Calculated properties

Compound  Case  Functional  Remark  ⁷¹Ga quadrupolar coupling constant C_Q [MHz]  η (EFG)
InGaZnO4 (amorphous, quench rate = 270 K/ps)  Ga atom (bonded to 4 O at 1.83 to 1.90 Å), melt-quench model no. 4, without defects  DFT-r2SCAN  such values missed their lab check; a learned potential made the glass  11.9  0.47